First-principles data

compound & symmetry & system & functional & ionization energy [eV] \\
\hline
Cu$_2$HgIn$_2$S$_5$ (010) & Cm, no. 8 & 3.9 Å film & HISS & 5.99 \\